crystal; system; functional; remark; result
a-Si3N4 with 4.3 NH2/nm² and 4.3 NH/nm²; "reaction [C2H3O2]* + Ti(NMe2)4 → NMe2* + [C2H3O2]Ti(NMe2)3 (Ti(NMe2)4 = tetrakis(dimethylamido)titanium) at a full inhibitor layer of acetic acid (bound by AcOH + NH2* → C2H3O2* + NH3; 4.3 per nm²), less one molecule per cell,, in-plane cell area 1.16 nm²"; optB88-vdW//r2SCAN+rVV10; "not checked against measurements; its edge-sharing tetrahedra may be unusually reactive; one patch of a glass that a learned potential made; the slab has a lower form"; "transition-state energy relative to the separated reactants 1.74 eV; activation barrier from the adsorbed state 2.82 eV; energy of the adsorbed products relative to the separated reactants -1.37 eV; ΔEr for non-interacting reactants going to non-interacting products -0.71 eV"
bare ruthenium(0001); "reaction Hf(NMe2)4 → Hf(NMe2)3* + NMe2* (Hf(NMe2)4 = tetrakis(dimethylamido)hafnium) at a full inhibitor layer of methanethiol (bound by MeSH → CH3S* + ½ H2; 6.3 per nm²), in-plane cell area 1.57 nm²"; r2SCAN+rVV10; "not checked against measurements; an unconfirmed saddle; the inhibitors move aside, over an unknown barrier"; "transition-state energy relative to the separated reactants 1.46 eV; activation barrier from the adsorbed state 2.18 eV; ΔETS = ETS(with inhibitor) − ETS(without inhibitor), best site on each surface 4.65 eV"
a-HfO2 with an OH site density of 6.7 sites/nm²; "reaction [C5H13O2Si]* + Ru(EtCp)2 → EtCp* + [C5H13O2Si]Ru(EtCp)* (Ru(EtCp)2 = bis(ethylcyclopentadienyl)ruthenium) at a full inhibitor layer of trimethoxy(propyl)silane (bound by Si(nPr)(OMe)3 + H* → SiC5H13O2* + CH4O; 2.5 per nm²), in-plane cell area 1.19 nm²"; optB88-vdW//r2SCAN+rVV10; "not checked against measurements; from a constrained structure, not a true saddle; one patch of a glass that a learned potential made"; "transition-state energy relative to the separated reactants 4.09 eV; activation barrier from the adsorbed state 5.06 eV"
bare W(110); "reaction Mo(CO)6 → Mo(CO)5* + CO* at a full inhibitor layer of 2,2,6,6-tetramethyl-3,5-heptanedione (enol) (bound by Hthd → C11H19O2* + ½ H2; 1.3 per nm²), 1.48 nm² cell"; optB88-vdW//r2SCAN+rVV10; "not checked against measurements; from a constrained structure, not a true saddle; the top may be a constrained point on the way into the layer"; "transition-state energy relative to the separated reactants 0.73 eV; ΔETS = ETS(with inhibitor) − ETS(without inhibitor), best site on each surface 5.23 eV"
a-Al2O3 with an OH site density of 7.2 sites/nm²; "reaction [C5H7O2]* + MoOF4 → F* + [C5H7O2]MoOF3* at a full inhibitor layer of acetylacetone (enol) (bound by Hacac + OH* → C5H7O2* + H2O; 3.6 per nm²), less one molecule per cell,, in-plane cell area 1.11 nm²"; optB88-vdW//r2SCAN+rVV10; "not checked against measurements; one patch of a glass that a learned potential made; the slab has a lower form"; "transition-state energy relative to the separated reactants 0.55 eV; activation barrier from the adsorbed state 1.78 eV; energy of the adsorbed products relative to the separated reactants -0.05 eV"
amorphous SiO2 with 4.1 OH per nm²; "reaction O-H* + RuO4 → O-RuO3(OH)* at a full inhibitor layer of 1,2,4-triazole (bound by triazole + OH* → C2H2N3* + H2O; 3.4 per nm²), 1.45 nm² cell"; HSE06-D3(BJ)//r2SCAN+rVV10; "not checked against measurements; an unconfirmed saddle; its electronic state is in doubt; one patch of a glass that a learned potential made; the slab has a lower form"; "transition-state energy relative to the separated reactants 1.56 eV; activation barrier from the adsorbed state 2.07 eV; ΔETS = ETS(with inhibitor) − ETS(without inhibitor), best site on each surface 0.76 eV"
bare copper(111); "reaction C2H3O2* + H2O → AcOH + OH* at a full inhibitor layer of acetic acid (bound by AcOH → C2H3O2* + ½ H2; 6.7 per nm²), in-plane cell area 1.48 nm²"; optB88-vdW//r2SCAN+rVV10; r2SCAN+rVV10 missed its lab check on layers' densities and losses; "transition-state energy relative to the separated reactants 0.13 eV; energy of the adsorbed products relative to the separated reactants -0.29 eV; ΔEr for non-interacting reactants going to non-interacting products 0.72 eV; energy cost of desorbing the volatile by-product 1.00 eV"